perovskite SrTiO3 with 2 Sr replaced by Ca in a supercell of 8 formula units, one quasi-random cell, stress-free, space group Pmm2, pseudocubic axes a ≤ b ≤ c | r2SCAN+rVV10 (remark: this method missed its lab check; the perovskite cell's tilts and polarity may come from its cation order; the cell is polar, so this may be a frozen ferroelectric's response; omits the quantum motion that keeps real SrTiO3 non-polar) | soft-mode frequency along the a axis 54 cm⁻¹ | b-axis soft-mode frequency 65 cm⁻¹ | soft-mode frequency (E ∥ c) 56 cm⁻¹ | Δε_soft/ε_ion along a 0.85 | soft-mode fraction of the ionic dielectric constant along b 0.84 | soft-mode fraction of the ionic dielectric constant along c 0.58
8-formula-unit anatase TiO2 cell containing 1 Sr_Ti and 1 oxygen vacancy (V_O), lowest arrangement found, stress-free, space group P1, the ideal anatase cell's axes a ≤ b | DFT (PBEsol) (remark: the same calculation in r2SCAN+rVV10 missed its lab check; the anatase cell is probably only metastable; the anatase cell is partly reconstructed) | soft-mode frequency along the a axis 205 cm⁻¹ | b-axis soft-mode frequency 214 cm⁻¹ | soft-mode frequency (E ∥ c) 297 cm⁻¹ | Δε_soft/ε_ion along a 0.12 | soft-mode fraction of the ionic dielectric constant along b 0.17 | soft-mode fraction of the ionic dielectric constant along c 0.09
SrTiO3-based perovskite alloy with 1 La on the Sr sublattice and 1 Sc on the Ti sublattice per 8 formula units, one quasi-random cell, stress-free, space group R3, pseudocubic axes a ≤ b ≤ c | DFT (PBEsol) (remark: the same calculation in r2SCAN+rVV10 missed its lab check; the cell is polar, so this may be a frozen ferroelectric's response; omits the quantum motion that keeps real SrTiO3 non-polar) | soft-mode frequency along the a axis 138 cm⁻¹ | b-axis soft-mode frequency 138 cm⁻¹ | soft-mode frequency (E ∥ c) 138 cm⁻¹ | Δε_soft/ε_ion along a 0.31 | soft-mode fraction of the ionic dielectric constant along b 0.31 | soft-mode fraction of the ionic dielectric constant along c 0.31
8-formula-unit anatase TiO2 cell containing 1 Mg_Ti and 1 oxygen vacancy (V_O), lowest arrangement found, stress-free, space group Cm, the ideal anatase cell's axes a ≤ b | DFT-LDA (remark: the same calculation in r2SCAN+rVV10 missed its lab check; the anatase cell is probably only metastable; the cell is polar, so this may be a frozen ferroelectric's response) | soft-mode frequency along the a axis 191 cm⁻¹ | b-axis soft-mode frequency 54 cm⁻¹ | soft-mode frequency (E ∥ c) 358 cm⁻¹ | Δε_soft/ε_ion along a 0.13 | soft-mode fraction of the ionic dielectric constant along b 0.29 | soft-mode fraction of the ionic dielectric constant along c 0.39
rutile TiO2 with 1 Al for Ti and 1 Ta for Ti in 8 formula units, lowest arrangement found, (110) film at -2% biaxial strain, space group Cm, the ideal rutile cell's axes a ≤ b | DFT (PBEsol) (remark: the same calculation in r2SCAN+rVV10 missed its lab check; for one orientation of the dopants; the cell is polar, so this may be a frozen ferroelectric's response; r2SCAN+rVV10 missed a lab check of how strain shifts anatase's soft mode; undoped rutile TiO2 comes out much too soft) | soft-mode frequency along the a axis 60 cm⁻¹ | b-axis soft-mode frequency 60 cm⁻¹ | soft-mode frequency (E ∥ c) 216 cm⁻¹ | Δε_soft/ε_ion along a 0.26 | soft-mode fraction of the ionic dielectric constant along b 0.26 | soft-mode fraction of the ionic dielectric constant along c 0.32
LaAlO3 with the perovskite structure, (001) film at +1% biaxial strain, space group Imma, pseudocubic axes a ≤ b | DFT-LDA (remark: the same calculation in r2SCAN+rVV10 missed its lab check; r2SCAN+rVV10 missed a lab check of how strain shifts anatase's soft mode) | soft-mode frequency along the a axis 165 cm⁻¹ | b-axis soft-mode frequency 165 cm⁻¹ | soft-mode frequency (E ∥ c) 180 cm⁻¹ | Δε_soft/ε_ion along a 0.45 | soft-mode fraction of the ionic dielectric constant along b 0.45 | soft-mode fraction of the ionic dielectric constant along c 0.78
SrTiO3-based perovskite alloy with 1 In on the Ti sublattice and 1 F on the O sublattice per 4 formula units, lowest arrangement found, stress-free, space group P1, pseudocubic axes a ≤ b ≤ c | DFT-LDA (remark: the same calculation in r2SCAN+rVV10 missed its lab check; the cell is polar, so this may be a frozen ferroelectric's response; omits the quantum motion that keeps real SrTiO3 non-polar) | soft-mode frequency along the a axis 97 cm⁻¹ | b-axis soft-mode frequency 100 cm⁻¹ | soft-mode frequency (E ∥ c) 51 cm⁻¹ | Δε_soft/ε_ion along a 0.11 | soft-mode fraction of the ionic dielectric constant along b 0.14 | soft-mode fraction of the ionic dielectric constant along c 0.11
perovskite (SrTiO3)_8 cell with Ga occupying 1 and Ta occupying 1 of the Ti positions, lowest arrangement found, stress-free, space group R-3, pseudocubic axes a ≤ b ≤ c | DFT-LDA (remark: the same calculation in r2SCAN+rVV10 missed its lab check; functionals disagree on whether it's polar; omits the quantum motion that keeps real SrTiO3 non-polar) | soft-mode frequency along the a axis 36 cm⁻¹ | b-axis soft-mode frequency 36 cm⁻¹ | soft-mode frequency (E ∥ c) 36 cm⁻¹ | Δε_soft/ε_ion along a 0.61 | soft-mode fraction of the ionic dielectric constant along b 0.61 | soft-mode fraction of the ionic dielectric constant along c 0.61
perovskite (CaTiO3)_8 cell with Mg occupying 1 and Ta occupying 2 of the Ti positions, lowest arrangement found, stress-free, space group P1, pseudocubic axes a ≤ b ≤ c | r2SCAN+rVV10 (remark: this method missed its lab check; the cell is polar, so this may be a frozen ferroelectric's response) | soft-mode frequency along the a axis 83 cm⁻¹ | b-axis soft-mode frequency 74 cm⁻¹ | soft-mode frequency (E ∥ c) 133 cm⁻¹ | Δε_soft/ε_ion along a 0.15 | soft-mode fraction of the ionic dielectric constant along b 0.41 | soft-mode fraction of the ionic dielectric constant along c 0.20
rutile-structured TiO2, (001) film clamped to the lattice of IrO2, space group P42/mnm, the ideal rutile cell's axes a ≤ b | r2SCAN+rVV10 (remark: this method missed its lab check; r2SCAN+rVV10 missed a lab check of how strain shifts anatase's soft mode; undoped rutile TiO2 comes out much too soft) | soft-mode frequency along the a axis 146 cm⁻¹ | b-axis soft-mode frequency 146 cm⁻¹ | soft-mode frequency (E ∥ c) 141 cm⁻¹ | Δε_soft/ε_ion along a 0.96 | soft-mode fraction of the ionic dielectric constant along b 0.96 | soft-mode fraction of the ionic dielectric constant along c 1
RP-structured Sr2TiO4, (001) film at 0% biaxial strain, space group I4/mmm, the ideal Ruddlesden-Popper cell's axes a ≤ b | r2SCAN+rVV10 (remark: this method missed its lab check; r2SCAN+rVV10 missed a lab check of how strain shifts anatase's soft mode) | soft-mode frequency along the a axis 145 cm⁻¹ | b-axis soft-mode frequency 145 cm⁻¹ | soft-mode frequency (E ∥ c) 221 cm⁻¹ | Δε_soft/ε_ion along a 0.76 | soft-mode fraction of the ionic dielectric constant along b 0.76 | soft-mode fraction of the ionic dielectric constant along c 0.30
anatase-based superlattice with TiO2 and HfO2 layers parallel to the (100) plane, 1 and 1 cation planes in turn, stress-free, space group P21/m, the ideal anatase cell's axes | DFT-LDA (remark: the same calculation in r2SCAN+rVV10 missed its lab check) | soft-mode frequency along the a axis 148 cm⁻¹ | b-axis soft-mode frequency 44 cm⁻¹ | soft-mode frequency (E ∥ c) 391 cm⁻¹ | Δε_soft/ε_ion along a 0.20 | soft-mode fraction of the ionic dielectric constant along b 0.26 | soft-mode fraction of the ionic dielectric constant along c 0.70
BaTiO3-based perovskite alloy with 1 Ga on the Ti sublattice and 1 F on the O sublattice per 8 formula units, lowest arrangement found, stress-free, space group Cm, pseudocubic axes a ≤ b ≤ c | DFT (PBEsol) (remark: the same calculation in r2SCAN+rVV10 missed its lab check; the cell is polar, so this may be a frozen ferroelectric's response) | soft-mode frequency along the a axis 94 cm⁻¹ | b-axis soft-mode frequency 94 cm⁻¹ | soft-mode frequency (E ∥ c) 153 cm⁻¹ | Δε_soft/ε_ion along a 0.11 | soft-mode fraction of the ionic dielectric constant along b 0.11 | soft-mode fraction of the ionic dielectric constant along c 0.26
CaTiO3-based perovskite alloy with 2 La on the Ca sublattice and 2 Sc on the Ti sublattice per 8 formula units, one quasi-random cell, stress-free, space group P1, pseudocubic axes a ≤ b ≤ c | DFT (PBEsol) (remark: the same calculation in r2SCAN+rVV10 missed its lab check; the perovskite cell's tilts and polarity may come from its cation order; functionals disagree on how polar it is; the cell is polar, so this may be a frozen ferroelectric's response) | soft-mode frequency along the a axis 65 cm⁻¹ | b-axis soft-mode frequency 94 cm⁻¹ | soft-mode frequency (E ∥ c) 123 cm⁻¹ | Δε_soft/ε_ion along a 0.61 | soft-mode fraction of the ionic dielectric constant along b 0.22 | soft-mode fraction of the ionic dielectric constant along c 0.07
16-formula-unit anatase TiO2 cell containing 1 Sr_Ti and 1 oxygen vacancy (V_O), lowest arrangement found, stress-free, space group Pm, the ideal anatase cell's axes a ≤ b | r2SCAN+rVV10 (remark: this method missed its lab check; the cell is polar, so this may be a frozen ferroelectric's response) | soft-mode frequency along the a axis 254 cm⁻¹ | b-axis soft-mode frequency 119 cm⁻¹ | soft-mode frequency (E ∥ c) 318 cm⁻¹ | Δε_soft/ε_ion along a 0.19 | soft-mode fraction of the ionic dielectric constant along b 0.32 | soft-mode fraction of the ionic dielectric constant along c 0.45
anatase TiO2 supercell of 16 formula units with 1 Ti replaced by Be and 2 H added interstitially, lowest arrangement found, stress-free, space group P1, the ideal anatase cell's axes a ≤ b | r2SCAN+rVV10 (remark: this method missed its lab check) | soft-mode frequency along the a axis 235 cm⁻¹ | b-axis soft-mode frequency 258 cm⁻¹ | soft-mode frequency (E ∥ c) 331 cm⁻¹ | Δε_soft/ε_ion along a 0.18 | soft-mode fraction of the ionic dielectric constant along b 0.28 | soft-mode fraction of the ionic dielectric constant along c 0.19
SrTiO3-based perovskite alloy with 4 La on the Sr sublattice and 4 Sc on the Ti sublattice per 8 formula units, one quasi-random cell, stress-free, space group P1, pseudocubic axes a ≤ b ≤ c | DFT-LDA (remark: the same calculation in r2SCAN+rVV10 missed its lab check; the cell is polar, so this may be a frozen ferroelectric's response; omits the quantum motion that keeps real SrTiO3 non-polar) | soft-mode frequency along the a axis 136 cm⁻¹ | b-axis soft-mode frequency 65 cm⁻¹ | soft-mode frequency (E ∥ c) 148 cm⁻¹ | Δε_soft/ε_ion along a 0.10 | soft-mode fraction of the ionic dielectric constant along b 0.12 | soft-mode fraction of the ionic dielectric constant along c 0.17
RP-structured Sr2ZrO4, (001) film at +2% biaxial strain, space group P42/ncm, the ideal Ruddlesden-Popper cell's axes a ≤ b | r2SCAN+rVV10 (remark: this method missed its lab check; r2SCAN+rVV10 missed a lab check of how strain shifts anatase's soft mode) | soft-mode frequency along the a axis 174 cm⁻¹ | b-axis soft-mode frequency 174 cm⁻¹ | soft-mode frequency (E ∥ c) 172 cm⁻¹ | Δε_soft/ε_ion along a 0.52 | soft-mode fraction of the ionic dielectric constant along b 0.52 | soft-mode fraction of the ionic dielectric constant along c 0.32
perovskite SrTiO3 with 1 Ti for Sr and 1 Sr vacancy in 4 formula units, lowest arrangement found, stress-free, space group P1, pseudocubic axes a ≤ b ≤ c | r2SCAN+rVV10 (remark: this method missed its lab check; omits the quantum motion that keeps real SrTiO3 non-polar) | soft-mode frequency along the a axis 319 cm⁻¹ | b-axis soft-mode frequency 298 cm⁻¹ | soft-mode frequency (E ∥ c) 354 cm⁻¹ | Δε_soft/ε_ion along a 0.21 | soft-mode fraction of the ionic dielectric constant along b 0.28 | soft-mode fraction of the ionic dielectric constant along c 0.11
TiO2 (rutile phase, 16-f.u. supercell, 1 Ti replaced with Sn), stress-free, space group Fmmm, the ideal rutile cell's axes a ≤ b | r2SCAN+rVV10 (remark: this method missed its lab check; functionals disagree on whether it's polar; undoped rutile TiO2 comes out much too soft) | soft-mode frequency along the a axis 35 cm⁻¹ | b-axis soft-mode frequency 35 cm⁻¹ | soft-mode frequency (E ∥ c) 60 cm⁻¹ | Δε_soft/ε_ion along a 0.48 | soft-mode fraction of the ionic dielectric constant along b 0.48 | soft-mode fraction of the ionic dielectric constant along c 0.43
perovskite SrHfO3 with 2 Sr replaced by Ca in a supercell of 8 formula units, one quasi-random cell, stress-free, space group P21/m, pseudocubic axes a ≤ b ≤ c | DFT (PBEsol) (remark: the same calculation in r2SCAN+rVV10 missed its lab check) | soft-mode frequency along the a axis 91 cm⁻¹ | b-axis soft-mode frequency 140 cm⁻¹ | soft-mode frequency (E ∥ c) 186 cm⁻¹ | Δε_soft/ε_ion along a 0.12 | soft-mode fraction of the ionic dielectric constant along b 0.11 | soft-mode fraction of the ionic dielectric constant along c 0.13
rutile-structured TiO2 with Ti-site co-substitution of 1 Sc and 1 Ta per 16-f.u. supercell, lowest arrangement found, stress-free, space group Fmm2, the ideal rutile cell's axes a ≤ b | DFT-LDA (remark: the same calculation in r2SCAN+rVV10 missed its lab check; functionals disagree on how polar it is; undoped rutile TiO2 comes out much too soft) | soft-mode frequency along the a axis 45 cm⁻¹ | b-axis soft-mode frequency 45 cm⁻¹ | soft-mode frequency (E ∥ c) 38 cm⁻¹ | Δε_soft/ε_ion along a 0.31 | soft-mode fraction of the ionic dielectric constant along b 0.31 | soft-mode fraction of the ionic dielectric constant along c 0.77
perovskite SrTiO3 with 3 Sr replaced by Ba in a supercell of 4 formula units, lowest arrangement found, (001) film at +2% biaxial strain, space group Pmm2, pseudocubic axes a ≤ b | r2SCAN+rVV10 (remark: this method missed its lab check; for one orientation of the dopants; the cell is polar, so this may be a frozen ferroelectric's response; r2SCAN+rVV10 missed a lab check of how strain shifts anatase's soft mode; omits the quantum motion that keeps real SrTiO3 non-polar) | soft-mode frequency along the a axis 157 cm⁻¹ | b-axis soft-mode frequency 157 cm⁻¹ | soft-mode frequency (E ∥ c) 133 cm⁻¹ | Δε_soft/ε_ion along a 0.18 | soft-mode fraction of the ionic dielectric constant along b 0.18 | soft-mode fraction of the ionic dielectric constant along c 0.26
rutile-structured TiO2, (110) film clamped to the lattice of RuO2, space group Cmm2, the ideal rutile cell's axes a ≤ b | DFT (PBEsol) (remark: the same calculation in r2SCAN+rVV10 missed its lab check; the cell is polar, so this may be a frozen ferroelectric's response; r2SCAN+rVV10 missed a lab check of how strain shifts anatase's soft mode; undoped rutile TiO2 comes out much too soft) | soft-mode frequency along the a axis 141 cm⁻¹ | b-axis soft-mode frequency 141 cm⁻¹ | soft-mode frequency (E ∥ c) 171 cm⁻¹ | Δε_soft/ε_ion along a 0.61 | soft-mode fraction of the ionic dielectric constant along b 0.61 | soft-mode fraction of the ionic dielectric constant along c 0.14
(101)-oriented TiO2/SnO2 superlattice in the rutile structure, 2 and 1 cation planes in turn, stress-free, space group P21/c, the ideal rutile cell's axes | DFT (PBEsol) (remark: the same calculation in r2SCAN+rVV10 missed its lab check; the rutile cell can't hold a distortion that may lower it; undoped rutile TiO2 comes out much too soft) | soft-mode frequency along the a axis 159 cm⁻¹ | b-axis soft-mode frequency 118 cm⁻¹ | soft-mode frequency (E ∥ c) 339 cm⁻¹ | Δε_soft/ε_ion along a 0.31 | soft-mode fraction of the ionic dielectric constant along b 0.54 | soft-mode fraction of the ionic dielectric constant along c 0.72
rutile TiO2 with 1 Sn for Ti in 8 formula units, (101) film clamped to the lattice of RuO2, space group P-1, the ideal rutile cell's axes | DFT-LDA (remark: the same calculation in r2SCAN+rVV10 missed its lab check; functionals disagree on whether it's polar; for one orientation of the dopants; r2SCAN+rVV10 missed a lab check of how strain shifts anatase's soft mode; undoped rutile TiO2 comes out much too soft) | soft-mode frequency along the a axis 47 cm⁻¹ | b-axis soft-mode frequency 47 cm⁻¹ | soft-mode frequency (E ∥ c) 47 cm⁻¹ | Δε_soft/ε_ion along a 0.63 | soft-mode fraction of the ionic dielectric constant along b 0.46 | soft-mode fraction of the ionic dielectric constant along c 0.12
perovskite SrTiO3 with 3 Ti replaced by Zr in a supercell of 8 formula units, one quasi-random cell, stress-free, space group P1, pseudocubic axes a ≤ b ≤ c | DFT-LDA (remark: the same calculation in r2SCAN+rVV10 missed its lab check; the cell is polar, so this may be a frozen ferroelectric's response; omits the quantum motion that keeps real SrTiO3 non-polar) | soft-mode frequency along the a axis 83 cm⁻¹ | b-axis soft-mode frequency 82 cm⁻¹ | soft-mode frequency (E ∥ c) 69 cm⁻¹ | Δε_soft/ε_ion along a 0.13 | soft-mode fraction of the ionic dielectric constant along b 0.19 | soft-mode fraction of the ionic dielectric constant along c 0.16
Ga-substituted rutile TiO2 (8-f.u. supercell, 2 Ga_Ti, 1 oxygen vacancy), lowest arrangement found, (110) film clamped to the lattice of SnO2, space group P1, the ideal rutile cell's axes a ≤ b | DFT (PBEsol) (remark: the same calculation in r2SCAN+rVV10 missed its lab check; for one orientation of the dopants; the cell is polar, so this may be a frozen ferroelectric's response; r2SCAN+rVV10 missed a lab check of how strain shifts anatase's soft mode; undoped rutile TiO2 comes out much too soft) | soft-mode frequency along the a axis 113 cm⁻¹ | b-axis soft-mode frequency 79 cm⁻¹ | soft-mode frequency (E ∥ c) 79 cm⁻¹ | Δε_soft/ε_ion along a 0.15 | soft-mode fraction of the ionic dielectric constant along b 0.10 | soft-mode fraction of the ionic dielectric constant along c 0.12
MgO:Be (rock salt, 4 Be_Mg in 16 f.u.), one quasi-random cell, stress-free, space group P1, pseudocubic axes a ≤ b ≤ c | DFT-LDA (remark: the same calculation in r2SCAN+rVV10 missed its lab check) | soft-mode frequency along the a axis 387 cm⁻¹ | b-axis soft-mode frequency 387 cm⁻¹ | soft-mode frequency (E ∥ c) 397 cm⁻¹ | Δε_soft/ε_ion along a 0.18 | soft-mode fraction of the ionic dielectric constant along b 0.10 | soft-mode fraction of the ionic dielectric constant along c 0.07
CaTiO3-based perovskite alloy with 3 La on the Ca sublattice and 3 Al on the Ti sublattice per 8 formula units, one quasi-random cell, stress-free, space group P1, pseudocubic axes a ≤ b ≤ c | DFT-LDA (remark: the same calculation in r2SCAN+rVV10 missed its lab check; the perovskite cell's tilts and polarity may come from its cation order; the cell is polar, so this may be a frozen ferroelectric's response) | soft-mode frequency along the a axis 127 cm⁻¹ | b-axis soft-mode frequency 165 cm⁻¹ | soft-mode frequency (E ∥ c) 149 cm⁻¹ | Δε_soft/ε_ion along a 0.16 | soft-mode fraction of the ionic dielectric constant along b 0.19 | soft-mode fraction of the ionic dielectric constant along c 0.10
Al-substituted rutile TiO2 (16-f.u. supercell, 2 Al_Ti, 1 oxygen vacancy), lowest arrangement found, (101) film strained 50% of the way to the lattice of SnO2, space group P1, the ideal rutile cell's axes | DFT (PBEsol) (remark: the same calculation in r2SCAN+rVV10 missed its lab check; the rutile cell can't hold a distortion that may lower it; for one orientation of the dopants; the cell is polar, so this may be a frozen ferroelectric's response; r2SCAN+rVV10 missed a lab check of how strain shifts anatase's soft mode; undoped rutile TiO2 comes out much too soft) | soft-mode frequency along the a axis 77 cm⁻¹ | b-axis soft-mode frequency 77 cm⁻¹ | soft-mode frequency (E ∥ c) 86 cm⁻¹ | Δε_soft/ε_ion along a 0.29 | soft-mode fraction of the ionic dielectric constant along b 0.29 | soft-mode fraction of the ionic dielectric constant along c 0.16
perovskite CaTiO3 with 3 Ti replaced by Sn in a supercell of 8 formula units, one quasi-random cell, stress-free, space group P1, pseudocubic axes a ≤ b ≤ c | DFT-LDA (remark: the same calculation in r2SCAN+rVV10 missed its lab check; the cell is polar, so this may be a frozen ferroelectric's response) | soft-mode frequency along the a axis 75 cm⁻¹ | b-axis soft-mode frequency 93 cm⁻¹ | soft-mode frequency (E ∥ c) 112 cm⁻¹ | Δε_soft/ε_ion along a 0.46 | soft-mode fraction of the ionic dielectric constant along b 0.44 | soft-mode fraction of the ionic dielectric constant along c 0.32